Formula & Method & Remark & Result \\
\hline
TiN(100) [Fm3̄m] on an In(110) [I4/mmm] substrate & r²SCAN+rVV10 & - & work of separation 0.928 J/m²; shortest distance across 2.61 Å; contact potential -1.23 eV \\
MnGa(110) [P4/mmm] on a BiOF(001) [P4/nmm] substrate & r²SCAN+rVV10 & this method failed a lab check: work of separation & work of separation 1.02 J/m² \\